When a complex of carbon on the silicon site and vanadium incorporated on the silicon sublattice in 4H-SiC (4H polytype, charge -1, spin 1, on the quasi-cubic site of Si and the quasi-cubic site of Si, about C1 symmetry, nucleus: Si with 4 C at 1.85 to 1.91 Å, 3.06 Å from the atom with the most spin) is calculated with PBEsol on HSE06 geometries, the site spin magnetisation (Voronoi-cell integration) is 0.013 electrons.

We ran PBEsol on HSE06 geometries on the La<sub>Hf</sub>-Sc<sub>Hf</sub> complex in ordered Hf<sub>0.5</sub>Zr<sub>0.5</sub>O<sub>2</sub> in Pc, monoclinic (polar orthorhombic phase, Hf and Zr in alternate (001) planes, charge -1, spin 1/2, about C1 symmetry, nucleus: Hf with 7 O at 2.05 to 2.20 Å, 3.12 Å from the atom with the most spin) (remark: this charge is never the stable one) and found that its site spin magnetisation (Voronoi-cell integration) is -0.005 electrons.

We ran hybrid DFT (HSE06) on the La<sub>Hf</sub>-Sn<sub>Hf</sub> complex in baddeleyite-type HfO<sub>2</sub> (charge 0, spin 1/2, about C1 symmetry, nucleus: Hf with 7 O at 2.02 to 2.30 Å, 2.16 Å from the atom with the most spin) and found that its site spin magnetisation (Voronoi-cell integration) is -0.002 electrons and its integrated d spin density inside the atomic PAW sphere is -0.002 electrons.

When the Zr<sub>Y</sub>-V<sub>Y</sub> complex in C-type Y<sub>2</sub>O<sub>3</sub> (charge -1, spin 1/2, on the Y site with 6 O at a mean 2.28 Å and the Y site with 6 O at a mean 2.28 Å, about C1 symmetry, nucleus: Y with 6 O at 2.23 to 2.32 Å, 2.3 Å from the atom with the most spin) is calculated with DD-PBE0 on HSE06 geometries (remark: this charge is never the stable one), the site spin magnetisation (Voronoi-cell integration) is -0.006 electrons.

We ran r2SCAN on HSE06 geometries on the C<sub>O</sub>-Ge<sub>Zr</sub> complex in baddeleyite (ZrO<sub>2</sub>) (charge +1, spin 1/2, on the O site with 4 Zr at a mean 2.21 Å, about C1 symmetry, nucleus: O with 3 Zr at 2.01 to 2.16 Å, 3.11 Å from the atom with the most spin) (remark: this charge is never the stable one) and found that its site spin magnetisation (Voronoi-cell integration) is 0.017 electrons.

When the N<sub>O</sub>-N<sub>O</sub> complex in rutile SnO<sub>2</sub> (charge 0, spin 1, about C2h symmetry, nucleus: Sn with 6 O at 2.04 to 2.07 Å, 4.71 Å from the atom with the most spin, mean of 2 alike) is calculated with hybrid DFT (HSE06), the site spin magnetisation (Voronoi-cell integration) is -0.001 electrons and the s contribution to the site's PAW-sphere spin magnetisation is -0.001 electrons.

When a Rh<sub>Ti</sub> center in rutile TiO<sub>2</sub> in P4<sub>2</sub>/mnm, tetragonal (charge +2, spin 3/2, about C2 symmetry, nucleus: Ti with 6 O at 1.80 to 2.19 Å, 3.07 Å from the atom with the most spin, mean of 2 alike) is calculated with hybrid DFT (HSE06) (remark: the ground state is unsure), the site spin magnetisation (Voronoi-cell integration) is -0.007 electrons, the s contribution to the site's PAW-sphere spin magnetisation is 0.001 electrons, the l = 1 component of the spin population in the atom's PAW sphere is 0.003 electrons and the integrated d spin density inside the atomic PAW sphere is -0.011 electrons.

We ran PBEsol on HSE06 geometries on a Pt<sub>In</sub> center in zinc-blende InP in F-43m, cubic (charge +1, spin 1, about Cs symmetry, nucleus: P with 1 Pt at 2.32 Å and 3 In at 2.61 to 2.64 Å, 2.32 Å from the atom with the most spin) (remark: the ground state is unsure) and found that its site spin magnetisation (Voronoi-cell integration) is 0.102 electrons.

When Sn on La's site in hexagonal La2O3 in P-3m1 (charge 0, spin 1/2, about C3v symmetry, nucleus: La with 7 O at 2.35 to 2.71 Å, 3.63 Å from the atom with the most spin, mean of 3 alike) is calculated with hybrid DFT (HSE06) (remark: this charge is never the stable one), the site spin magnetisation (Voronoi-cell integration) is 0.003 electrons and the integrated d spin density inside the atomic PAW sphere is 0.001 electrons.

We ran r2SCAN on HSE06 geometries on an Ir<sub>i</sub> center in wurtzite GaN in P6<sub>3</sub>mc, hexagonal (charge +2, spin 1/2, about Cs symmetry, nucleus: Ir with 3 N at 1.74 to 2.18 Å and 4 Ga at 2.33 to 2.73 Å, part of the defect and with the most spin) (remark: this charge is never the stable one) and found that its site spin magnetisation (Voronoi-cell integration) is 0.491 electrons.

We ran hybrid DFT (HSE06) on the C<sub>O</sub>-S<sub>O</sub> complex in low quartz (SiO<sub>2</sub>) (charge +1, spin 1/2, about C1 symmetry, nucleus: Si with 3 O at 1.61 Å and 1 C at 1.86 Å, 1.86 Å from the atom with the most spin) and found that its site spin magnetisation (Voronoi-cell integration) is 0.005 electrons, its s contribution to the site's PAW-sphere spin magnetisation is -0.004 electrons, its l = 1 component of the spin population in the atom's PAW sphere is -0.006 electrons and its integrated d spin density inside the atomic PAW sphere is 0.004 electrons.

When the Ga<sub>Si</sub>-Se<sub>Si</sub> complex in diamond cubic Si (charge 0, spin 1/2, about C3v symmetry, nucleus: Si with 4 Si at 2.35 to 2.36 Å, 3.86 Å from the atom with the most spin, mean of 3 alike) is calculated with PBEsol on HSE06 geometries (remark: probably depends on the cell's size), the site spin magnetisation (Voronoi-cell integration) is 0.009 electrons.

When a Co<sub>i</sub> center in zinc-blende Si<sub>0.5</sub>Ge<sub>0.5</sub> (an ordered alloy, charge 0, spin 3/2, about Td symmetry, nucleus: Si with 4 Ge at 2.41 to 2.44 Å and 1 Co at 2.44 Å, 2.44 Å from the atom with the most spin, mean of 4 alike) is calculated with PBEsol on HSE06 geometries (remark: not a gapped ground state in this method), the site spin magnetisation (Voronoi-cell integration) is 0.052 electrons.

When the Cu<sub>Zn</sub>-N<sub>O</sub> complex in B4 ZnO (charge -1, spin 1/2, about C3v symmetry, nucleus: Cu with 1 N at 1.87 Å and 3 O at 2.04 Å, part of the defect and with the most spin) is calculated with DD-PBE0 on HSE06 geometries, the site spin magnetisation (Voronoi-cell integration) is 0.683 electrons.

We ran hybrid DFT (HSE06) on the B<sub>Mg</sub>-Ti<sub>Mg</sub> complex in MgO in Fm-3m, cubic (charge 0, spin 3/2, about C1 symmetry, nucleus: Ti with 6 O at 2.08 to 2.26 Å, part of the defect and with the most spin) (remark: a state with opposed spins is lower; the ground state is unsure) and found that its site spin magnetisation (Voronoi-cell integration) is 1.675 electrons, its s contribution to the site's PAW-sphere spin magnetisation is 0.009 electrons, its l = 1 component of the spin population in the atom's PAW sphere is 0.011 electrons and its integrated d spin density inside the atomic PAW sphere is 1.575 electrons.

We ran PBEsol on HSE06 geometries on the Al<sub>Ga</sub>-Be<sub>Ga</sub> complex in beta-Ga<sub>2</sub>O<sub>3</sub> (charge +1, spin 1, on the Ga site with 4 O at a mean 1.84 Å and the Ga site with 6 O at a mean 2.00 Å, about C1 symmetry, nucleus: Ga with 4 O at 1.81 to 1.93 Å, 3.37 Å from the atom with the most spin) and found that its site spin magnetisation (Voronoi-cell integration) is -0.004 electrons.